[HSE] F4FeK2 [#139]: HSE06 band gap reduction on ferromagnetic spin alignment = 0.38 eV, HSE06 band gap Eg for ferromagnetic ordering = 3.20 eV
[HSE] HoBi2O4Cl [P4/mmm] (remark: 4f levels left out): calculated minimum vertical gap between the valence and conduction bands = 2.74 eV
[HSE] CZGeSe [#112]: calculated band gap = 0.17 eV; vs experiment: Cu2ZnGeSe4 (phase not stated): band gap 1.6 eV (direct)
[r²SCAN] NaRh6Si4 [#187]: modulus of elasticity in shear = 85 GPa, elastic modulus (E) = 224 GPa
[r²SCAN] Ru3Si2Y [#191] (remark: the magnetic order is undecided): maximum on-site magnetic moment = 0.34 Bohr magnetons, saturation magnetisation μ_0M_s = 0.12 T, abs(P(EF)) = 22 %, energy of the lowest non-ferromagnetic order relative to the ferromagnetic state = 3 meV per magnetic atom
[r²SCAN] lithium selenoindate [#164]: V/N = 21.8 A^3/atom
[r²SCAN] alpha-sodium vanadium oxyphosphate: E_f = -2.56 eV atom⁻¹
[r²SCAN] BiMg2Rh3 [#71]: V/N = 16.0 A^3/atom
[HSE] As2F7Li [#8]: calculated band gap = 6.43 eV
[r²SCAN+U] Br2Cl3Cs3V [#63]: E_f = -1.94 eV atom⁻¹
[r²SCAN] SrSmIr [Pbcm] (remark: 4f levels left out): calculated band gap = 0.00 eV
[r²SCAN+rVV10] EuI3Tl [#63]: V/N = 41.2 A^3/atom